Computed values

## MoPd8 (space group I4/mmm)
HSE06 results
electronic DOS in a window of about ±0.2 eV centered on the Fermi energy: 0.466 states/eV per atom

## SnSi4C2Ge3 (space group Imm2)
r2SCAN results
electronic DOS in a window of about ±0.2 eV centered on the Fermi energy: 0.118 states/eV per atom

## TiW5Si4 (space group P4/mmm)
r2SCAN+D3(BJ)-ATM results
electronic DOS in a window of about ±0.2 eV centered on the Fermi energy: 0.725 states/eV per atom

## Ti4ZrN4 (space group I4/m), -4.5% biaxial strain in the (001) plane, other dimensions held
rev-vdW-DF2 results
electronic DOS in a window of about ±0.2 eV centered on the Fermi energy: 0.481 states/eV per atom